First-principles data

ScPdNi2 (P4/mmm, #123) by PBEsol → lattice constant a 3.773 Å, lattice constant c 3.730 Å
WRu4Al3 (I4/mmm, #139) by r2SCAN → lattice constant a 4.263 Å, lattice constant c 12.03 Å, density 10.16 g/cm³, mean distance to the nearest neighbour 2.594 Å, shortest distance between two atoms 2.588 Å
TaNb2Ir (P4_2/mmc, #131) by r2SCAN → lattice constant a 5.130 Å, lattice constant c 5.180 Å
FeCo7Pt8 (C2/m, #12) by r2SCAN → lattice constant a 8.370 Å, lattice constant b 3.806 Å, lattice constant c 13.58 Å
BaAu2Sn (R-3m, #166), point defect Cu_Au, 1 out of 16 by r2SCAN → lattice constant a 4.762 Å, lattice constant c 16.98 Å, mean distance from the doped site to its 10 nearest neighbours 3.101 Å, change in volume per atom -0.522 %
Cd3Zn2S4Te (Imm2, #44) by HSE06 → lattice constant a 4.108 Å, lattice constant b 4.145 Å, lattice constant c 29.26 Å
Co21B6Ge2 (Fm-3m, #225), point defect Cu_Co (next to 12 Co), 1 out of 21 by PBEsol → lattice constant a 10.31 Å, mean distance from the doped site to its 12 nearest neighbours 2.463 Å, change in volume per atom 0.225 %
InGa2Al3As6 (R3, #146), point defect Se_As (site 2 of 4), 1 out of 24 by r2SCAN → lattice constant a 7.032 Å, lattice constant c 20.02 Å, mean distance from the doped site to its 4 nearest neighbours 2.602 Å, change in volume per atom 0.616 %